DFT results

## Ti4Mn3Rh (space group P4/mmm), -4.5% uniaxial strain along [110]
r²SCAN-L results
remark: doubtful: the average over energy may be far from the value at the Fermi level itself, and can even change the other way
electronic DOS in a window of about ±0.2 eV centered on the Fermi energy: 0.841 states/eV per atom

## Co3CuAl3 (space group R3m), +3% uniaxial strain along [0001]
HSEsol results
electronic DOS in a window of about ±0.2 eV centered on the Fermi energy: 0.350 states/eV per atom
DOS spin polarization near EF: -32.01 %
largest atomic spin magnetic moment: 2.124 μB

## In2 Se1 (space group Fmm2), under 1.5 GPa pressure
GGA-PBEsol results
electronic DOS in a window of about ±0.2 eV centered on the Fermi energy: 0.352 states/eV per atom
⟨vF⟩: 7.434 10⁵ m/s

## As4 Ca1 Cd5 (space group P-3m1)
GGA-PBEsol results
electronic DOS in a window of about ±0.2 eV centered on the Fermi energy: 0.161 states/eV per atom

## Ga1 Pd1 Sn1 (space group R3m)
GGA-PBEsol results
electronic DOS in a window of about ±0.2 eV centered on the Fermi energy: 0.386 states/eV per atom
⟨vF⟩: 7.561 10⁵ m/s

## S1 Sn3 (space group Pmm2), +1% (001) biaxial strain
MVS results
remark: doubtful: the k-mesh, or the interpolation on it, may be too coarse
electronic DOS in a window of about ±0.2 eV centered on the Fermi energy: 0.309 states/eV per atom
⟨vF⟩: 8.200 10⁵ m/s

## PbSi7C2 (space group Imm2)
optB88-vdW results
electronic DOS in a window of about ±0.2 eV centered on the Fermi energy: 0.207 states/eV per atom

## Co1 Ge1 Ni1 Si1 (space group Pm), +0.5% (001) biaxial strain
r²SCAN results
electronic DOS in a window of about ±0.2 eV centered on the Fermi energy: 0.312 states/eV per atom
E_strain: 0.574 meV atom⁻¹
half-trace of the in-plane stress tensor (compression negative): 1.572 GPa

## Ge1 Ni1 O1 S1 (space group P4/nmm)
rev-vdW-DF2 results
electronic DOS in a window of about ±0.2 eV centered on the Fermi energy: 0.496 states/eV per atom

## Al1 C2 Ge1 Nb4 (space group P-6m2)
HSE results
electronic DOS in a window of about ±0.2 eV centered on the Fermi energy: 0.254 states/eV per atom
modulus of rigidity (Hill average): 119.4 GPa
VRH Young's modulus: 299.0 GPa
stiffness matrix element C11: 327.7 GPa
stiffness matrix element C12: 111.8 GPa
stiffness matrix element C13: 155.1 GPa

## Au1 W2 (space group C2/m)
r²SCAN+rVV10 results
electronic DOS in a window of about ±0.2 eV centered on the Fermi energy: 0.668 states/eV per atom

## Si1 V2 (space group I4/mmm)
r²SCAN results
electronic DOS in a window of about ±0.2 eV centered on the Fermi energy: 0.508 states/eV per atom
⟨vF⟩: 3.659 10⁵ m/s

## CdSnSeTe (space group Amm2)
SOGGA11 results
electronic DOS in a window of about ±0.2 eV centered on the Fermi energy: 0.311 states/eV per atom
⟨vF⟩: 6.453 10⁵ m/s

## Sc2SbS (space group R-3m)
vdW-DF3-opt1 results
electronic DOS in a window of about ±0.2 eV centered on the Fermi energy: 0.480 states/eV per atom
⟨vF⟩: 4.608 10⁵ m/s

## W3Mo3Ni2 (space group P4mm), +3% shear strain between [001] and [110]
r²SCAN results
electronic DOS in a window of about ±0.2 eV centered on the Fermi energy: 0.770 states/eV per atom
E_strain: 5.987 meV atom⁻¹
τ_shear: 4.438 GPa

## Au4 Mo1 Ni3 (space group I4/mmm), under 6 GPa pressure
r²SCAN results
electronic DOS in a window of about ±0.2 eV centered on the Fermi energy: 0.893 states/eV per atom
DOS spin polarization near EF: -20.33 %
largest atomic spin magnetic moment: 1.607 μB

## Nb2 Ti3 V4 (space group P-3m1), +1% (0001) biaxial strain
r²SCAN results
electronic DOS in a window of about ±0.2 eV centered on the Fermi energy: 1.145 states/eV per atom
E_strain: 1.747 meV atom⁻¹
half-trace of the in-plane stress tensor (compression negative): 1.727 GPa

## Au1 Cu1 F6 K2 (space group I4/mmm)
r²SCAN results
electronic DOS in a window of about ±0.2 eV centered on the Fermi energy: 0.186 states/eV per atom

## Cu1 Pd1 Sr1 Zn1 (space group R3m)
vdW-DF3-opt1 results
electronic DOS in a window of about ±0.2 eV centered on the Fermi energy: 0.409 states/eV per atom
⟨vF⟩: 6.584 10⁵ m/s

## Pd7 V1 (space group Fm-3m)
vdW-DF-cx results
electronic DOS in a window of about ±0.2 eV centered on the Fermi energy: 1.469 states/eV per atom
DOS spin polarization near EF: 35.63 %
largest atomic spin magnetic moment: 1.589 μB

## Ba2 Ca2 Li1 Zn1 (space group Amm2)
BEEF-vdW results
electronic DOS in a window of about ±0.2 eV centered on the Fermi energy: 1.065 states/eV per atom

## Zr2MoGe2 (space group P4/mbm)
revTPSS results
remark: doubtful: the k-mesh, or the interpolation on it, may be too coarse
electronic DOS in a window of about ±0.2 eV centered on the Fermi energy: 0.275 states/eV per atom

## Zr2Mo2C3N (space group R-3m)
HSE results
electronic DOS in a window of about ±0.2 eV centered on the Fermi energy: 0.206 states/eV per atom

## WAl5 (space group R32), +2% biaxial strain in the (10-10) plane
GGA-PBEsol results
electronic DOS in a window of about ±0.2 eV centered on the Fermi energy: 0.279 states/eV per atom
E_strain: 10.65 meV atom⁻¹
half-trace of the in-plane stress tensor (compression negative): 5.624 GPa

## CaAuHg3 (space group I4mm), on the lattice of CaAuZn3
GGA-PBEsol results
electronic DOS in a window of about ±0.2 eV centered on the Fermi energy: 0.385 states/eV per atom
stiffness matrix element C11: 137.1 GPa
stiffness matrix element C12: 233.4 GPa
stiffness matrix element C13: 235.9 GPa
stiffness matrix element C33: 322.6 GPa
stiffness matrix element C44: -127.7 GPa

## La1 Ru1 Zn4 (space group F-43m)
HISS+SOC results
electronic DOS in a window of about ±0.2 eV centered on the Fermi energy: 0.282 states/eV per atom

## C5 Ti1 V4 (space group R-3m), (0001)-plane biaxial strain: +2%, cell clamped out of plane
r²SCAN results
electronic DOS in a window of about ±0.2 eV centered on the Fermi energy: 0.400 states/eV per atom
half-trace of the in-plane stress tensor (compression negative): 13.93 GPa

## Ag1 Br5 Cl1 Cs2 Ge1 (space group I4mm)
OFR2 results
electronic DOS in a window of about ±0.2 eV centered on the Fermi energy: 0.134 states/eV per atom

## Co2 Hf1 In2 Ir2 Zr1 (space group P-4m2), -0.8% (001) biaxial strain
LDA results
electronic DOS in a window of about ±0.2 eV centered on the Fermi energy: 0.616 states/eV per atom
DOS spin polarization near EF: 3.46 %
largest atomic spin magnetic moment: 0.701 μB
magnetocrystalline anisotropy energy (MAE, easy axis positive): -0.041 meV atom⁻¹
uniaxial magnetocrystalline anisotropy constant Ku (positive for easy axis): -0.428 MJ/m³
orbital contribution to the magnetic moment of the most magnetic element: 0.020 μB

## Pd3Ag2 (space group P4/mmm), +1% biaxial strain in the (001) plane
HSEsol results
electronic DOS in a window of about ±0.2 eV centered on the Fermi energy: 0.459 states/eV per atom
E_strain: 1.441 meV atom⁻¹
half-trace of the in-plane stress tensor (compression negative): 1.284 GPa

## C5 Mo1 Si4 (space group R3m), -0.5% (0001) biaxial strain
GGA-PBEsol results
electronic DOS in a window of about ±0.2 eV centered on the Fermi energy: 0.141 states/eV per atom
E_strain: 1.000 meV atom⁻¹
half-trace of the in-plane stress tensor (compression negative): -2.846 GPa

## VCo3B2 (space group P6/mmm)
HSE results
electronic DOS in a window of about ±0.2 eV centered on the Fermi energy: 0.406 states/eV per atom